An O atom (neighbours Ga at 1.87 Å (which has 4 O), Ga at 1.88 Å (4 O), Ga at 1.91 Å (3 O); 2.73 Å from the defect) at interstitial H (charge -1; as H on metal; nearest metals Ga at 1.6 Å, Zn at 2.2 Å, Zn at 2.8 Å, Ga at 2.9 Å and Ga at 3.0 Å) in non-crystalline Ga-Zn oxide of metal composition Ga:Zn = 5:1 was studied in HSE06 on r2SCAN geometries (remark: such values missed their lab check; a learned potential made the glass; usually not the lowest form at this charge), where its ¹⁷O C_Q equals 6.27 MHz and its electric field gradient asymmetry parameter equals 0.34.
RuO4(ads) → RuO3(ads) + O(ads) on RuAl(110) with mixed Al/Ru termination was studied in optB88-vdW//rev-vdW-DF2 (remark: this method puts whole depositions too far uphill), where its energy change of the surface reaction, each species adsorbed on its own equals 0.01 eV.
N replacing O adjacent to Sn replacing Hf in monoclinic HfO2 (charge +2, spin 1/2, on the O site with 3 Hf at a mean 2.08 Å, about C1 symmetry, nucleus: Hf with 6 O at 2.05 to 2.23 Å and 1 N at 2.24 Å, 2.24 Å from the atom with the most spin) was studied in HSE06 (remark: the isotropic part lacks core polarization), where its ¹⁷⁷Hf principal hyperfine coupling constant (smallest in magnitude) equals -14.3 MHz, its intermediate-magnitude principal value of the ¹⁷⁷Hf hyperfine tensor equals -15.0 MHz and its hafnium-177 hyperfine interaction tensor eigenvalue farthest from zero equals -17.2 MHz.
Within r²SCAN, Zr diffusion along the coincidence interface of Cu(111) with N-terminated WC-type TaN(0001) (periodic interface cell with 4:3 surface cells, 30° between the lattices, TaN strain -0.6% × -0.6%) (remark: this method missed its lab check; an idealized interface) is found to have a solute segregation energy from the preferred site in bulk copper (negative for binding) of -3.20 eV.
S on O's site in alpha-Al2O3 [R-3c] (charge +4, S relaxed off the site, like an interstitial beside a vacancy) was studied in PBEsol, where its distance r(S–O) to the nearest O (counting atoms neighbouring S or its initial position) equals 1.62 Å, its radial force constant for the shortest S–O contact (counting O atoms neighbouring S or its unrelaxed site) equals 20.6 eV/Å², its interatomic distance from S to its 2nd nearest O among the neighbours of S and of its original site equals 1.63 Å, its longitudinal force constant between S and the 2nd nearest of the O atoms neighboring it or its starting site equals 19.1 eV/Å², its distance r(S–Al) to the nearest Al (counting atoms neighbouring S or its initial position) equals 2.19 Å and its radial force constant for the shortest S–Al contact (counting Al atoms neighbouring S or its unrelaxed site) equals 12.2 eV/Å².
The band of the O-H stretch of hydrogen-bonded OH bonded to Ge (the higher in wavenumber of 2 such; one mode per cell) at the reacting site after the step Ge-O-H* + Hf(NMe2)4 → Ge-O-Hf(NMe2)3* + HNMe2 (earlier: GeCl4 binds at O-H and loses Cl as HCl, then H2O replaces the grafted group's Cl with OH, releasing HCl (three times)) on hydroxylated (101) face of α-cristobalite SiO2 with 4.9 OH nm⁻² present as single silanols (1.6 nm² per periodic cell) was studied in r2SCAN+rVV10 (remark: the product may have lower forms), where its mean bond length ⟨r⟩ of the stretching bonds equals 0.983 Å, its Cartesian interatomic force constant along the bond equals 40.1 eV/Å² and its H···O hydrogen bond distance equals 1.76 Å.
Co replacing Zr in m-ZrO2 (charge -2, spin 3/2, about C1 symmetry, nucleus: Co with 6 O at 2.06 to 2.32 Å, part of the defect and with the most spin) was studied in PBEsol on HSE06 geometries, where its atomic spin population (Voronoi partitioning) equals 2.603 electrons.
Within r2SCAN+rVV10, a freestanding (110)-oriented rutile TiO2 (P42/mnm) film 4 cation layers thick (2×1 cell, 1 × (3 O replaced by 2 N) on each face per 38 Å² cell) (remark: not checked against measurements) is found to have an average surface M–N_3c bond length of 1.90 Å, a mean Bader charge of 3-coordinate nitrogen at the surface of -1.26 e, an average surface M–O_2c bond length of 1.82 Å, a mean Bader charge of 2-coordinate oxygen at the surface of -1.04 e, an average surface M–O_3c bond length of 1.98 Å and a mean Bader charge of 3-coordinate oxygen at the surface of -1.25 e.
a Si vacancy with added 4 H near the interface of SiO2 on the polar faces of 4H-SiC (at a depth of 0.7 Å in 4H-SiC, measured from interface 1 between its Si face (0001) and SiO2) was studied in HSE06 (remark: one site in one model; one charge is only metastable; its depth differs with its charge; this method missed its lab check), where its trap energy ET − EV for the +1/0 transition, with EV of 4H-SiC equals -3.34 eV.
An O atom (bonded to 3 In and 1 Ga; 3.46 Å from the defect) at an O vacancy with one H 4.1 Å away (charge -1; as H on metal; the missing O was bonded to 1 In and 2 Ga; the metals nearest to the vacant site are In at 1.6 Å, In at 1.6 Å, In at 2.9 Å, In at 3.2 Å and Ga at 3.5 Å) in non-crystalline In-Ga oxide of metal composition In:Ga = 2:1 was studied in LAK on r2SCAN geometries (remark: such values missed their lab check; a learned potential made the glass; metals trap two of the electrons, and in HSE06 such forms are almost never as stable as charge +1), where its ¹⁷O C_Q equals -2.59 MHz.
Within rev-vdW-DF2//r2SCAN+rVV10, a neutral Sb atom on Si's site in H-terminated Si(001)-(2×1) (A_cell = 2.36 nm²) (remark: r2SCAN+rVV10 missed its lab check; a state is metallic, and so sensitive to the k-mesh) is found to have a segregation energy from the ninth atomic layer to the top atomic layer (negative if favourable) of 0.31 eV, an E_seg from layer 9 to layer 2, negative if favourable of -0.06 eV, a segregation energy, ninth to third atomic layer between the dimer rows, negative values favorable of -0.06 eV, a surface segregation energy from the 9th to the 3rd atomic layer (below a dimer row), negative if favored of 0.08 eV, a segregation energy L9 → L4 (between dimer rows), negative if segregation is favoured of -0.08 eV and a ΔE_seg, 9th-to-4th-layer under-row site, negative = favorable of 0.13 eV.
Within ωB97M-V//r2SCAN+rVV10, the reaction O-H* + WF6 → O-WF5* + HF (first ligand exchange) on hydroxylated h-La2O3(0001) with 10.0 OH/nm² (in-plane supercell area 1.20 nm²) (remark: r2SCAN+rVV10 missed its lab check on barriers; a higher saddle may lie on the way; other bonds change too) is found to have an apparent barrier referenced to separated reactants of -2.17 eV and a reverse barrier height with respect to the products in their adsorbed state of 0.86 eV.